[LDA] VSSe (space group P-6m2), +2% biaxial strain in the (0001) plane: density of states within about 0.2 eV of the Fermi level = 0.677 states/eV per atom, spin polarisation near the Fermi level = -25.14 %, largest spin moment on one atom = 0.810 μB
[GLLB-SC] GaB2P3 (space group Cmc21, No. 36), (100) biaxial strain, ε_∥ = +2.4%, ε_⊥ = 0: theoretical smallest direct gap = 0.984 eV
[PBEsol] Sr3Zr3In2N2 (space group P-4m2), +1.2% biaxial strain in the (001) plane: lattice constant a = 4.832 Å, lattice constant c = 9.497 Å, density = 5.947 g/cm³, mean distance to the nearest neighbour = 2.530 Å, shortest distance from In to its first shell of neighbours = 3.224 Å, longest distance from In to its first shell of neighbours = 3.559 Å
[LDA] CoNi2 (space group P-3m1), +6.75% shear strain between [1-100] and [0001]: density of states within about 0.2 eV of the Fermi level = 1.206 states/eV per atom, mean Fermi velocity = 3.033 10⁵ m/s, spin polarisation near the Fermi level = -74.39 %, largest spin moment on one atom = 1.755 μB
[LAK] Pb3Ge13 (space group P3m1, No. 156), sheared by +2.25% between the [1-100] and [0001] axes (remark: doubtful: it includes the strain energy of another functional's geometry): energy relative to the unstrained cell = 1.230 meV/atom
[MACE-MPA-0 (machine-learned potential)] CuPt-ordered InP0.5As0.5: volume = 28 Å³ per atom
[PBE] rhombohedral LiNbO3 (space group R3c, No. 161), sheared by +4.5% between the [1-100] and [0001] axes: mean electron effective mass = 1.19 electron masses
[PBEsol] TlGaTi2S6 (space group Pmm2, No. 25), (001) biaxial strain, ε = -1.6% (remark: doubtful): theoretical band gap = 0.4 eV
[HSE06@PBE] Pb4HfZrSn2O12 (space group Amm2, No. 38): theoretical smallest direct gap = 3.558 eV
[PBE] La2TiFeO6 (space group P4/mmm, No. 123): volume = 12 Å³ per atom
[PBEsol] SrAgSF (space group P4/nmm, No. 129) (remark: doubtful): static dielectric constant = 20
[GFN1-xTB (tight binding)] ordered W0.25Mo0.75S2 (space group Pmm2, No. 25) (remark: doubtful: it relaxed to a cell whose proportions differ from the given one's by over 8%): lowest optical phonon at the zone centre (negative if imaginary) = 21.71 cm⁻¹
[PBE] ScInYN3 (space group P-3m1), +1.5% biaxial strain in the (0001) plane: hole mass (harmonic mean over directions) = 0.581 m_e, energy relative to the unstrained cell = 6.666 meV/atom, mean in-plane stress, positive in tension = 5.477 GPa
[PBE] MgZn3O4 (space group P3m1), +3% biaxial strain in the (0001) plane: lattice constant a = 3.391 Å, lattice constant c = 20.38 Å, density = 4.654 g/cm³, mean distance to the nearest neighbour = 2.022 Å, shortest distance from O to its first shell of neighbours = 2.013 Å, longest distance from O to its first shell of neighbours = 2.035 Å
[PET-OMat-S (machine-learned potential)] TaMnP (space group P4/nmm, No. 129): lowest optical phonon at the zone centre (negative if imaginary) = 99.34 cm⁻¹
[HSE06@PBE] InGa4AlN6 (space group Cm, No. 8): theoretical band gap = 2.8 eV